Calculated properties

Within DFT-PBEsol, Mg4SSe2Te (space group Aem2, No. 39) is found to have an onset of strong absorption (10 per μm) of 3.710 eV, a reflectance at 589 nm of 18.41 %, a refractive index at 589 nm of 2.503, an extinction coefficient at 589 nm of 0.026, a refractive index at 193 nm of 2.040 and an extinction coefficient at 193 nm of 1.863.

Within hybrid DFT (HSE06), CdN3SbZn (space group Cm, No. 8) (remark: doubtful: the result may have an error that comes from the set-up or the analysis) is found to have an onset of strong absorption (10 per μm) of 2.278 eV.

Within hybrid DFT (HSE06), Cd4O5Zn (space group R3m, No. 160) (remark: doubtful: the result may have an error that comes from the set-up or the analysis) is found to have an onset of strong absorption (10 per μm) of 1.502 eV.

AuI3Zn (space group C2/m, No. 12) (on the lattice of InZnI3) was studied in evGW0@r²SCAN (remark: doubtful: a control may not isolate what it is meant to, or may not be quite as described), where its onset of strong absorption (10 per μm) equals 4.271 eV, its reflectance at 589 nm equals 12.38 %, its refractive index at 589 nm equals 2.085, its extinction coefficient at 589 nm equals 0.000, its refractive index at 193 nm equals 2.634 and its extinction coefficient at 193 nm equals 1.097.

Cd2La3O8Y (space group Amm2, No. 38) was studied in TASK, where its onset of strong absorption (10 per μm) equals 5.224 eV, its reflectance at 589 nm equals 11.31 %, its refractive index at 589 nm equals 2.013, its extinction coefficient at 589 nm equals 0.000, its refractive index at 193 nm equals 2.494 and its extinction coefficient at 193 nm equals 0.762.

KRbU2O6 (space group Fm-3m) was studied in hybrid DFT (HSE06) (remark: doubtful: the result may have an error that comes from the set-up or the analysis), where its onset of strong absorption (10 per μm) equals 6.139 eV, its reflectance at 589 nm equals 11.22 %, its refractive index at 589 nm equals 2.008, its extinction coefficient at 589 nm equals 0.000, its refractive index at 193 nm equals 2.775 and its extinction coefficient at 193 nm equals 0.442.

Within TASK, AsF3 (space group Ama2) is found to have an onset of strong absorption (10 per μm) of 7.348 eV, a reflectance at 589 nm of 3.257 %, a refractive index at 589 nm of 1.440, an extinction coefficient at 589 nm of 0.000, a refractive index at 193 nm of 1.677 and an extinction coefficient at 193 nm of 0.000.

Within TASK, zinc-blende magnesium telluride (-3% uniaxial strain along [111]) is found to have an onset of strong absorption (10 per μm) of 5.455 eV, a reflectance at 589 nm of 12.12 %, a refractive index at 589 nm of 2.068, an extinction coefficient at 589 nm of 0.000, a refractive index at 193 nm of 3.336 and an extinction coefficient at 193 nm of 2.104.

wurtzite gallium arsenide (space group P63mc, No. 186) was studied in r²SCAN+D4, where its onset of strong absorption (10 per μm) equals 2.444 eV, its reflectance at 589 nm equals 34.32 %, its refractive index at 589 nm equals 3.815, its extinction coefficient at 589 nm equals 0.219, its refractive index at 193 nm equals 1.395 and its extinction coefficient at 193 nm equals 2.859. When GaAs (F-43m) is measured, the refractive index is 3.3 (below the gap).

BaCaHN (space group P63mc, No. 186) was studied in DFT-PBEsol, where its onset of strong absorption (10 per μm) equals 2.069 eV, its reflectance at 589 nm equals 31.56 %, its refractive index at 589 nm equals 3.471, its extinction coefficient at 589 nm equals 0.542, its refractive index at 193 nm equals 1.513 and its extinction coefficient at 193 nm equals 1.233.

Within DFT (r2SCAN), lithium aluminum disulfide (LiAlS2) (space group R3m, No. 160) is found to have an onset of strong absorption (10 per μm) of 4.907 eV, a reflectance at 589 nm of 16.71 %, a refractive index at 589 nm of 2.383, an extinction coefficient at 589 nm of 0.000, a refractive index at 193 nm of 3.174 and an extinction coefficient at 193 nm of 1.940.

Within DFT (r2SCAN), mercury(II) molybdate (HgMoO4) (space group P2/c, No. 13) is found to have an onset of strong absorption (10 per μm) of 2.788 eV, a refractive index at 589 nm of 2.931, an extinction coefficient at 589 nm of 0.020, a refractive index at 193 nm of 1.664 and an extinction coefficient at 193 nm of 1.130.

Within rev-vdW-DF2, hafnium germanate (HfGeO4) (space group Cmmm, No. 65) (-3.6% biaxial strain in the (100) plane) is found to have an onset of strong absorption (10 per μm) of 4.863 eV, a reflectance at 589 nm of 14.71 %, a refractive index at 589 nm of 2.244, an extinction coefficient at 589 nm of 0.003, a refractive index at 193 nm of 2.772 and an extinction coefficient at 193 nm of 0.868.

Within DFT (r2SCAN), Na2Se4SiZn (space group I-42m, No. 121) is found to have an onset of strong absorption (10 per μm) of 3.359 eV, a reflectance at 589 nm of 17.99 %, a refractive index at 589 nm of 2.473, an extinction coefficient at 589 nm of 0.039, a refractive index at 193 nm of 2.286 and an extinction coefficient at 193 nm of 1.390.

As3Ga7P2Sb2 (space group Cm, No. 8) (at 1 GPa) was studied in hybrid DFT (HSE06), where its onset of strong absorption (10 per μm) equals 2.467 eV, its reflectance at 589 nm equals 34.41 %, its refractive index at 589 nm equals 3.825, its extinction coefficient at 589 nm equals 0.221, its refractive index at 193 nm equals 1.504 and its extinction coefficient at 193 nm equals 2.870.

orthorhombic BaCu2Se2 (-1.5% biaxial strain in the (001) plane) was studied in hybrid DFT (HSE06), where its onset of strong absorption (10 per μm) equals 2.779 eV, its reflectance at 589 nm equals 26.17 %, its refractive index at 589 nm equals 3.089, its extinction coefficient at 589 nm equals 0.124, its refractive index at 193 nm equals 2.077 and its extinction coefficient at 193 nm equals 1.437.

Within r²SCAN+rVV10, 2H-tungsten diselenide is found to have an onset of strong absorption (10 per μm) of 1.827 eV, a reflectance at 589 nm of 38.44 %, a refractive index at 589 nm of 4.207, an extinction coefficient at 589 nm of 0.475, a refractive index at 193 nm of 1.811 and an extinction coefficient at 193 nm of 2.391. Experiment gives WSe2 (P63/mmc) a refractive index of 4.5 (at 589 nm, only one index listed).

As4GeS8 (space group F-43m, No. 216) (at 4.5 GPa) was studied in DFT (r2SCAN), where its onset of strong absorption (10 per μm) equals 1.862 eV, its reflectance at 589 nm equals 40.13 %, its refractive index at 589 nm equals 4.255, its extinction coefficient at 589 nm equals 0.902, its refractive index at 193 nm equals 1.712 and its extinction coefficient at 193 nm equals 2.193.

BF5Pb (space group Pmn21, No. 31) (on the lattice of BaBF5) was studied in hybrid DFT (HSE06), where its onset of strong absorption (10 per μm) equals 7.098 eV, its reflectance at 589 nm equals 4.806 %, its refractive index at 589 nm equals 1.562, its extinction coefficient at 589 nm equals 0.000, its refractive index at 193 nm equals 1.871 and its extinction coefficient at 193 nm equals 0.000.

Within rev-vdW-DF2, N9Sb (space group R-3, No. 148) (at 1 GPa) is found to have an onset of strong absorption (10 per μm) of 3.268 eV, a reflectance at 589 nm of 19.99 %, a refractive index at 589 nm of 2.618, an extinction coefficient at 589 nm of 0.000, a refractive index at 193 nm of 1.019 and an extinction coefficient at 193 nm of 2.045.

Cl4I2K2Sn (space group I4/mmm, No. 139) was studied in DFT (r2SCAN), where its onset of strong absorption (10 per μm) equals 5.488 eV, its reflectance at 589 nm equals 11.18 %, its refractive index at 589 nm equals 2.004, its extinction coefficient at 589 nm equals 0.020, its refractive index at 193 nm equals 2.374 and its extinction coefficient at 193 nm equals 1.098.

Within HSE06+D3, BH5IN (space group Cmc21, No. 36) is found to have an onset of strong absorption (10 per μm) of 6.095 eV, a reflectance at 589 nm of 7.307 %, a refractive index at 589 nm of 1.741, an extinction coefficient at 589 nm of 0.000, a refractive index at 193 nm of 2.362 and an extinction coefficient at 193 nm of 0.435.

copper(I) dicyanamide (CuC2N3) (space group Cmcm, No. 63) (+3.6% shear strain between [001] and [100]) was studied in mTASK, where its onset of strong absorption (10 per μm) equals 3.432 eV, its reflectance at 589 nm equals 12.93 %, its refractive index at 589 nm equals 2.123, its extinction coefficient at 589 nm equals 0.000, its refractive index at 193 nm equals 1.512 and its extinction coefficient at 193 nm equals 1.148.

KAlSe2 (space group I4/mcm) (-2.4% biaxial strain in the (001) plane) was studied in B3LYP, where its onset of strong absorption (10 per μm) equals 5.049 eV, its reflectance at 589 nm equals 14.16 %, its refractive index at 589 nm equals 2.207, its extinction coefficient at 589 nm equals 0.000, its refractive index at 193 nm equals 3.300 and its extinction coefficient at 193 nm equals 1.467.

AsBiCa2OSr2 (space group I4mm, No. 107) was studied in PBE0-1/3, where its onset of strong absorption (10 per μm) equals 3.692 eV, its reflectance at 589 nm equals 19.93 %, its refractive index at 589 nm equals 2.612, its extinction coefficient at 589 nm equals 0.000, its refractive index at 193 nm equals 2.117 and its extinction coefficient at 193 nm equals 1.934.

CdLi2S2Se2Si (space group Fmm2, No. 42) was studied in DD-RSH-CAM, where its onset of strong absorption (10 per μm) equals 4.579 eV, its reflectance at 589 nm equals 14.20 %, its refractive index at 589 nm equals 2.209, its extinction coefficient at 589 nm equals 0.000, its refractive index at 193 nm equals 2.720 and its extinction coefficient at 193 nm equals 1.052.

BrSbTe (space group P3m1, No. 156) was studied in DFT (r2SCAN), where its onset of strong absorption (10 per μm) equals 1.846 eV, its reflectance at 589 nm equals 40.45 %, its refractive index at 589 nm equals 4.329, its extinction coefficient at 589 nm equals 0.822, its refractive index at 193 nm equals 0.761 and its extinction coefficient at 193 nm equals 1.695.

Within r²SCAN+D3(BJ), Ag2HgS2Se2Sn (space group Cm, No. 8) is found to have an onset of strong absorption (10 per μm) of 1.578 eV, a reflectance at 589 nm of 26.12 %, a refractive index at 589 nm of 2.817, a refractive index at 193 nm of 2.112 and an extinction coefficient at 193 nm of 1.613.

SiCl4 (space group C2/c) was studied in r²SCAN+D3(BJ), where its onset of strong absorption (10 per μm) equals 6.891 eV, its reflectance at 589 nm equals 6.892 %, its refractive index at 589 nm equals 1.712, its extinction coefficient at 589 nm equals 0.000, its refractive index at 193 nm equals 2.082 and its extinction coefficient at 193 nm equals 0.000.

InSSbSe2 (space group P3m1, No. 156) (-1% uniaxial strain along [11-20]) was studied in r²SCAN+rVV10, where its onset of strong absorption (10 per μm) equals 1.761 eV, its reflectance at 589 nm equals 48.05 %, its refractive index at 589 nm equals 4.637, its extinction coefficient at 589 nm equals 1.982, its refractive index at 193 nm equals 1.083 and its extinction coefficient at 193 nm equals 1.640.

zinc metastannate (ZnSnO3) (space group P4/mbm, No. 127) was studied in r²SCAN+D3(BJ), where its onset of strong absorption (10 per μm) equals 3.327 eV, its reflectance at 589 nm equals 14.45 %, its refractive index at 589 nm equals 2.218, its extinction coefficient at 589 nm equals 0.120, its refractive index at 193 nm equals 2.136 and its extinction coefficient at 193 nm equals 0.624.

Within TASK, CdS4Sn3 (space group P-43m, No. 215) is found to have an onset of strong absorption (10 per μm) of 2.446 eV, a reflectance at 589 nm of 24.81 %, a refractive index at 589 nm of 2.960, an extinction coefficient at 589 nm of 0.254, a refractive index at 193 nm of 1.693 and an extinction coefficient at 193 nm of 1.782.